PBE run on RuCu2Al6 [P-3m1], (10-10) surface, 10.6 Å film finished: density of states within about 0.2 eV of the Fermi energy = 0.480 states/eV per atom
PBEsol run on Ti2C(11-20) surface [R-3m], 6.1 Å film finished: density of states within about 0.2 eV of the Fermi energy = 1.223 states/eV per atom
PBEsol run on CrSi(0 0 1) surface [P213], 9.1 Å film (remark: doubtful) finished: density of states within about 0.2 eV of the Fermi energy = 1.012 states/eV per atom
PW91 run on Al3Co [Pm-3m] finished: density of states within about 0.2 eV of the Fermi energy = 0.356 states/eV per atom, average Fermi velocity = 5.627 10⁵ m/s